Computed values

When Y2C3 (I-43d) is calculated with mBEEF, the V/N is 14.1 A^3/atom.

When N-Nb₂O₅ (C2/m, monoclinic) ((100)-plane biaxial strain: +1.5%) is calculated with DFT (PBEsol), the lowest ω_opt(Γ) (< 0 if imaginary) is -168.8 1/cm.

When monoclinic NiCo2Se4 (C2/m) is calculated with BEEF-vdW, the DOS near EF (about ±0.2 eV) is 0.673 states/eV per atom.

We ran DFT (PBEsol) on SrMg₂InGe (I4mm, tetragonal) and found that its V/N is 25.0 A^3/atom.

We ran r2SCAN meta-GGA on AgNiS₂ (P6₃/mmc, hexagonal) ((0001)-plane biaxial strain: +1.5%) and found that its unit-cell parameter a is 3.410 Å, its unit cell dimension c is 14.19 Å, its density is 5.362 g/cm^3, its ⟨dNN⟩ is 2.313 Å, its smallest first-neighbour distance of silver is 2.370 Å and its distance from Ag to its farthest first-shell neighbor is 2.370 Å.

We ran SCAN0 on SiBi₄Se₇ (P3̄m1, trigonal) and found that its computed band gap Eg is 1.49 eV.

We ran DFT (PBEsol) on Ba2UAu2S5 (C2/m) and found that its V/N is 24.1 A^3/atom.

When B2SbAs (Cm) (Cm order with 56% unlike pairs) is calculated with r2SCAN meta-GGA, the V/N is 15.8 A^3/atom.

When Cd₂Sn₂HgTe₅ (P1̄, triclinic) (P1̄ ordering, 56% unlike pairs) is calculated with r2SCAN meta-GGA, the DOS near EF (about ±0.4 eV) is 0.253 states/eV per atom and the total-energy difference E − E(ordered C2/m) is -0.624 meV atom⁻¹.

When Pb2ScBiO6 (R-3) is calculated with DFT-LDA, the computed band gap Eg is 1.61 eV.

When MnIrO₄ (P2/m, monoclinic) ((100)-plane biaxial strain: +2%) is calculated with HSE06 hybrid DFT (remark: doubtful), the largest local spin magnetic moment μ_spin is 3.298 μB.

When C10H10Fe (P21/c) (at 4 GPa) is calculated with DFT-LDA, the computed minimum vertical band gap is 2.602 eV.

When Be3Hg2S3Te2 (I-4m2) is calculated with PET-MAD-S 1.6 (machine-learned potential), the E_f is -0.53 eV atom⁻¹.

We ran DFT (PBEsol) on FeRh4ZnIn2 (P4/mmm) and found that its E_f is -0.31 eV atom⁻¹.

We ran PBEsol+D3(BJ) on C₅H₄N₂S₂ (P2₁/m, monoclinic) and found that its effective mass of electrons is 1.44 m0.

When MgCd₃Ga₅ (Fmm2, orthorhombic) ([100], [001] shear strain component = +3.6%) is calculated with HSEsol, the computed band gap Eg is 0.00 eV.